Calculated properties

- Ce-Ir compound Ce5Ir4 (space group Pnma, no. 62): r2SCAN average Bader charge of Ce 1.32 e, average Bader charge of Ir -1.65 e